DFT results

Q: What does DFT-LDA give for In substituting for Al in Y2AlSi2 [Immm] (25% In)?
A: The density of states within about 0.4 eV of the Fermi level is 0.426 states/eV per atom.

Task: estimate the DFT (PBE) result for cubic BaPtSi [P2$_1$3].
Answer: density of states within about 0.4 eV of the Fermi level 0.279 states/eV per atom

Q: What does DFT (PBE) give for a neutral Al vacancy in Hf5Al2C3 [R-3m] (30-atom cell)?
A: The density of states within about 0.4 eV of the Fermi level is 0.381 states/eV per atom.

Q: What does DFT (PBEsol) give for boron substituting for carbon (B$_\text{C}$) (site 3 of 3) in rhombohedral ZrTa$_4$C$_5$ [R$\bar{3}$m] (5% B)?
A: The density of states within about 0.4 eV of the Fermi level is 0.292 states/eV per atom.

Q: What does r2SCAN+rVV10 give for gallium substituting for tin (Ga$_\text{Sn}$) (site 3 of 6) in trigonal Sn$_6$C$_5$Ge [P3m1] (16.7% Ga)?
A: The density of states within about 0.4 eV of the Fermi level is 0.092 states/eV per atom.

Task: estimate the DFT (PBE) result for rhombohedral ZrTiN$_2$ [R$\bar{3}$m].
Answer: density of states within about 0.4 eV of the Fermi level 0.383 states/eV per atom

Task: estimate the DFT (PBE) result for δ-WC (under -3% of biaxial strain in the (0001) plane).
Answer: density of states within about 0.4 eV of the Fermi level 0.136 states/eV per atom

Q: What does DFT (PBE) give for a neutral nickel-site vacancy (V$_\text{Ni}$) (site 2 of 3) in orthorhombic Fe$_3$CoNi$_8$ [Cmmm] (24-atom cell)?
A: The density of states within about 0.4 eV of the Fermi level is 0.818 states/eV per atom, the spin polarisation near the Fermi level is -55.11 %, the net spin moment of the cell is 30.13 μB and the largest spin moment on one atom is 2.933 μB.

Q: What does optB86b-vdW give for a neutral W interstitial in NbWSSe3 [P3m1] (24-atom cell) (remark: doubtful)?
A: The density of states within about 0.4 eV of the Fermi level is 0.343 states/eV per atom.

Q: What does DFT (PBEsol) give for aluminum substituting for magnesium (Al$_\text{Mg}$) (10-fold site) in rhombohedral Mg$_4$GaBi [R$\bar{3}$m] (1 in 16)?
A: The density of states within about 0.4 eV of the Fermi level is 0.211 states/eV per atom.

Q: What does DFT (PBE) give for Ga substituting for Ru in Sr2RuSnO6 [I4/m] (1 in 4) (remark: doubtful)?
A: The density of states within about 0.4 eV of the Fermi level is 0.228 states/eV per atom and the spin polarisation near the Fermi level is -86.25 %.

Q: What does PBEsol+D3(BJ) give for bismuth substituting for tin (Bi$_\text{Sn}$) (next to 3 Se and 3 Te) in trigonal Sn$_2$S$_2$SeTe [P3m1] (under -0.75% of biaxial strain in the (0001) plane (on the ordered crystal's own axes), 25% Bi)?
A: The density of states within about 0.4 eV of the Fermi level is 0.310 states/eV per atom.

Q: What does DFT (PBEsol) give for neutral antisite silicon on the carbon sublattice (Si$_\text{C}$) (4-fold site) in hexagonal WSiC$_2$ [P6$_3$mc] (32-atom cell)?
A: The density of states within about 0.4 eV of the Fermi level is 0.389 states/eV per atom.

Task: estimate the DFT (r2SCAN) result for lithium substituting for copper (Li$_\text{Cu}$) in L12 Au$_3$Cu (1 in 8).
Answer: density of states within about 0.4 eV of the Fermi level 0.280 states/eV per atom

Task: estimate the GFN1-xTB (tight binding) result for phosphorus substituting for sulfur (P$_\text{S}$) (site 1 of 3) in trigonal NbMoS$_3$Se [P3m1] (1 in 12) (remark: doubtful: it relaxed to a cell whose proportions differ from the given one's by over 8%).
Answer: density of states within about 0.4 eV of the Fermi level 0.674 states/eV per atom

Task: estimate the DFT (r2SCAN) result for tetragonal NbWC$_2$ [P4/mmm].
Answer: density of states within about 0.4 eV of the Fermi level 0.388 states/eV per atom

Q: What does DFT-LDA give for carbon substituting for phosphorus (C$_\text{P}$) in trigonal Ga$_2$NP [P3m1] (1 in 9)?
A: The density of states within about 0.4 eV of the Fermi level is 0.101 states/eV per atom.

Task: estimate the rev-vdW-DF2 result for P substituting for Se (site 1 of 3) in MoVSSe3 [P3m1] (under -1% of biaxial strain in the (0001) plane, 8.33% P).
Answer: density of states within about 0.4 eV of the Fermi level 0.498 states/eV per atom, spin polarisation near the Fermi level -16.84 %, net spin moment of the cell 2.972 μB and largest spin moment on one atom 0.710 μB

Task: estimate the DFT (PBEsol) result for cubic Li$_2$Pt$_3$B [P4$_3$32].
Answer: density of states within about 0.4 eV of the Fermi level 0.384 states/eV per atom

Q: What does DFT-LDA give for monoclinic CoNi$_3$Si$_2$ [P2$_1$/m]?
A: The density of states within about 0.4 eV of the Fermi level is 0.502 states/eV per atom.

Task: estimate the rev-vdW-DF2 result for bismuth substituting for tin (Bi$_\text{Sn}$) in trigonal TaSn$_2$Se$_6$ [P$\bar{3}$m1] (1 in 8).
Answer: density of states within about 0.4 eV of the Fermi level 0.321 states/eV per atom

Q: What does DFT (PBE) give for MgYLu [C2]?
A: The density of states within about 0.4 eV of the Fermi level is 1.317 states/eV per atom and the energy of mixing from MgY2 and MgLu2 in the R32 structure is 6.913 meV/atom.

Task: estimate the DFT (PBE) result for a neutral La vacancy (18-fold site) in Mg17La2 [P63/mmc] (38-atom cell).
Answer: density of states within about 0.4 eV of the Fermi level 0.473 states/eV per atom

Task: estimate the LAK result for carbon substituting for nitrogen (C$_\text{N}$) in tetragonal Zr$_2$N [P4$_2$/mnm] (1 in 8).
Answer: density of states within about 0.4 eV of the Fermi level 0.433 states/eV per atom

Q: What does DFT (PBEsol) give for a neutral silver-site vacancy (V$_\text{Ag}$) in orthorhombic SrAg$_2$ [Imma] (24-atom cell)?
A: The density of states within about 0.4 eV of the Fermi level is 0.409 states/eV per atom.

Task: estimate the r2SCAN+SOC result for orthorhombic ZrTiSi$_4$ [Amm2].
Answer: density of states within about 0.4 eV of the Fermi level 0.260 states/eV per atom

Q: What does DFT (PBEsol) give for Ga substituting for Co in Co2Pd [P-3m1] (under -1% of biaxial strain in the (0001) plane ({111} on the underlying cubic axes), 12.5% Ga)?
A: The density of states within about 0.4 eV of the Fermi level is 1.093 states/eV per atom, the spin polarisation near the Fermi level is -57.55 %, the net spin moment of the cell is 11.82 μB and the largest spin moment on one atom is 1.666 μB.

Q: What does r2SCAN+rVV10 give for tungsten substituting for zirconium (W$_\text{Zr}$) in hexagonal AlZr [P$\bar{6}$m2] (1 in 18)?
A: The density of states within about 0.4 eV of the Fermi level is 0.914 states/eV per atom.

Q: What does DFT (PBEsol) give for orthorhombic HfTiSi$_4$ [Amm2]?
A: The density of states within about 0.4 eV of the Fermi level is 0.276 states/eV per atom.

Q: What does DFT-LDA give for tantalum substituting for niobium (Ta$_\text{Nb}$) in tetragonal TiNbCuAl$_5$ [P4/mmm] (1 in 4)?
A: The density of states within about 0.4 eV of the Fermi level is 0.692 states/eV per atom.

Q: What does DFT (r2SCAN) give for trigonal Au$_5$CoSn$_6$ [P$\bar{3}$m1]?
A: The density of states within about 0.4 eV of the Fermi level is 0.410 states/eV per atom.

Q: What does DFT (PBE) give for a neutral nitrogen-site vacancy (V$_\text{N}$) (next to 2 Hf and 4 Zr) in triclinic HfZrN$_2$ [P$\bar{1}$] (32-atom cell)?
A: The density of states within about 0.4 eV of the Fermi level is 0.337 states/eV per atom.